DFT results

| compound | symmetry | system | measured | method | result |
|---|---|---|---|---|---|
| AgSnBi$_{2}$Te$_{4}$ | P2/m, monoclinic | under 8 GPa | - | HSE06 | near-Fermi-level density of states (DOS, window half-width ≈ 0.2 eV) 0.303 states/eV per atom |
| Ta$_{4}$V$_{5}$ | I4/mmm, tetragonal | in the unit cell of Ta$_{4}$Nb$_{5}$ | - | SCAN | near-Fermi-level density of states (DOS, window half-width ≈ 0.2 eV) 1.889 states/eV per atom |
| La$_{4}$Zn$_{2}$In | R$\bar{3}$m, rhombohedral | - | - | LDA | near-Fermi-level density of states (DOS, window half-width ≈ 0.2 eV) 1.025 states/eV per atom |
| Zr3Ni4Zn2 | C2/m | - | - | mBEEF | near-Fermi-level density of states (DOS, window half-width ≈ 0.2 eV) 0.649 states/eV per atom |
| Mn$_{5}$CoNi | R3m, rhombohedral | - | - | LDA | near-Fermi-level density of states (DOS, window half-width ≈ 0.2 eV) 1.455 states/eV per atom |
| L12 Fe$_{3}$Ga | Pm$\bar{3}$m, cubic | -1.5% uniaxial strain parallel to [111] | unstrained Fe3Ga (Fm-3m): ordered moment 1.5 μB (for Fe, 298 K, site A) | optPBE-vdW | near-Fermi-level density of states (DOS, window half-width ≈ 0.2 eV) 0.536 states/eV per atom; avg. Fermi velocity v$_{F}$ 2.728 10⁵ m/s; spin polarisation near the Fermi level -25.22 %; largest on-site spin moment 2.348 Bohr magnetons; E$_{strained}$ − E$_{unstrained}$ 2.569 meV atom⁻¹; applied uniaxial stress (σ > 0 for tension) -4.283 GPa |
| Ni$_{2}$Cu$_{2}$Al$_{3}$ | I4mm, tetragonal | biaxially strained by -2.4% in the (001) plane | - | r²SCAN | near-Fermi-level density of states (DOS, window half-width ≈ 0.2 eV) 0.306 states/eV per atom; E$_{strained}$ − E$_{unstrained}$ 5.365 meV atom⁻¹; ⟨σ$_{∥}$⟩ (tension positive) -3.156 GPa |
| WRu | Pm$\bar{3}$m, cubic | in the unit cell of TiRu | - | SCAN | near-Fermi-level density of states (DOS, window half-width ≈ 0.2 eV) 1.276 states/eV per atom; avg. Fermi velocity v$_{F}$ 4.786 10⁵ m/s; spin polarisation near the Fermi level 24.98 %; largest on-site spin moment 0.491 Bohr magnetons |
| alpha-elemental iron | - | biaxially strained by +2% in the (110) plane | unstrained Fe (Im-3m): ordered moment 2.2 μB (for Fe, polarized neutron diffraction) | r²SCAN | near-Fermi-level density of states (DOS, window half-width ≈ 0.2 eV) 0.659 states/eV per atom; avg. Fermi velocity v$_{F}$ 4.970 10⁵ m/s; spin polarisation near the Fermi level -66.53 %; largest on-site spin moment 2.834 Bohr magnetons |
| corundum-type titanium sesquioxide | - | under uniaxial strain of +3% in the [1$\bar{1}$00] direction, other dimensions fixed | - | GGA-PBEsol | near-Fermi-level density of states (DOS, window half-width ≈ 0.2 eV) 0.553 states/eV per atom; E$_{strained}$ − E$_{unstrained}$ 9.162 meV atom⁻¹; applied uniaxial stress (σ > 0 for tension) 10.01 GPa |
| Cu$_{5}$Sn | Cmmm, orthorhombic | - | - | r²SCAN | near-Fermi-level density of states (DOS, window half-width ≈ 0.2 eV) 0.272 states/eV per atom |
| La$_{2}$Au$_{3}$Al$_{4}$Ge | P$\bar{4}$m2, tetragonal | - | - | HSEsol+SOC | near-Fermi-level density of states (DOS, window half-width ≈ 0.2 eV) 0.310 states/eV per atom |